- Pd2NiAu3Sn6 [C2/m], (110) surface, 12.1 Å film: HSE06 E_vac − EF 4.40 eV
- Ba₄PoI₄(110) [#12], 9.2 Å slab: r2SCAN+SOC ionization energy 2.59 eV
- WSnS₄ [#12], atomically thin sheet, 1L: r2SCAN+rVV10 D(E) averaged from about 0.2 eV below to about 0.2 eV above EF 0.278 states/eV per atom
- L12 MnPt₃, substitutional aluminum on the platinum site, on 1 of 24 sublattice sites: HSE12 D(E) averaged from about 0.4 eV below to about 0.4 eV above EF 0.387 states/eV per atom, spin polarisation of the electronic states near the Fermi level 5.85 %, largest atomic spin magnetic moment 4.405 μ_B
- Zr₅C₃N₂ [#12], substitutional niobium on the zirconium site (site 3 of 3), on 1 of 15 sublattice sites: mBEEF (remark: doubtful: it includes the strain energy of another functional's geometry) energy of substitution 1.41 eV
- Ga₅AlNP₅ [#6], neutral phosphorus on the gallium site (site 4 of 5), 24-atom supercell, elemental reference states: PET-OMat-S (machine-learned potential) defect formation energy 2.29 eV
- ScHfN2 [R-3m]: r2SCAN+rVV10 D(E) averaged from about 0.4 eV below to about 0.4 eV above EF 0.205 states/eV per atom
- CuAg₃Zn₂Sn₂S₈ [#1]: r2SCAN (remark: doubtful: the gap is so narrow that the bands may be inverted) hole effective mass (harmonic mean over directions) 0.378 m_0
- YRhZn [#157], neutral yttrium on the zinc site, periodic cell with 27 atoms: PBEsol D(E) averaged from about 0.4 eV below to about 0.4 eV above EF 0.542 states/eV per atom
- W₂MoVSe₈ [#25], neutral selenium vacancy (site 4 of 4), periodic cell with 24 atoms: r2SCAN+rVV10 (remark: doubtful: the cells may be in different spin or electronic states, so their differences needn't come from the stated change) D(E) averaged from about 0.4 eV below to about 0.4 eV above EF 0.220 states/eV per atom
- Sr₃Au₂Sn(110) [#123], 5.4 Å slab: r2SCAN (remark: doubtful) D(E) averaged from about 0.2 eV below to about 0.2 eV above EF 0.614 states/eV per atom
- MgAu6Ag [P-6m2]: PBEsol D(E) averaged from about 0.4 eV below to about 0.4 eV above EF 0.307 states/eV per atom
- Nb₈CN₃ [#164], neutral nitrogen vacancy (site 1 of 2), 48-atom supercell, elemental reference states: PET-MAD-S 1.6 (machine-learned potential) defect formation energy 3.12 eV
- MgAuZn₂ [#139], substitutional aluminum on the zinc site, on 1 of 16 sublattice sites: r2SCAN+SOC (remark: doubtful: it includes the strain energy of another functional's geometry) energy of substitution 0.28 eV
- ordered Ga₀.₂Al₀.₈N(100) [#82], 13.9 Å slab: HSEsol conduction band minimum below the vacuum level 4.56 eV
- Ga₄SiO₈(110) [#12], 8.5 Å slab: r2SCAN+D4 ionization energy 7.68 eV
- SrAgZn2In [Imm2]: HSE06 (remark: doubtful: it includes the strain energy of another functional's geometry) formation energy from the elements -0.23 eV/atom
- Ti₃MoC₃N [#160]: PET-OMat-S (machine-learned potential) B0 269 GPa
- ordered In₀.₆Ga₀.₄Te [#12], neutral tellurium on the gallium site, periodic cell with 30 atoms: r2SCAN+D3(BJ)-ATM D(E) averaged from about 0.4 eV below to about 0.4 eV above EF 0.399 states/eV per atom
- Au2Ag7 [P-62m], Zn substituting for Ag (11-fold site), 1 in 21: r2SCAN D(E) averaged from about 0.4 eV below to about 0.4 eV above EF 0.246 states/eV per atom
- Mo₂CoB₂(100) [#71], 9.4 Å slab: r2SCAN mean nearest-neighbor separation 2.049 Å, film thickness t from the outermost nuclear positions 7.728 Å, minimum nearest-neighbour distance 1.815 Å
- Ca₂Au₃Al₄Si₂ [#65]: PBEsol B0 92 GPa
- Cd₅PbS₆ [#12]: HSE06 calculated band gap 1.23 eV
- BaLaNO [R3m]: MACE-MPA-0 (machine-learned potential) (remark: doubtful: the cell is unstable against strain in DFT) arithmetic mean of the Voigt and Reuss shear moduli 41.69 GPa, Hill-averaged Young's modulus 107.5 GPa, C11 148.9 GPa, C12 54.89 GPa, C13 49.30 GPa, C33 158.5 GPa